Compound; Theory; Remark; Energy of the septet relative to the quintet [kJ/mol]
gaseous ReCl; ωB97M-V//PBE0-D3(BJ); a ground state's spin is unsure; 12.0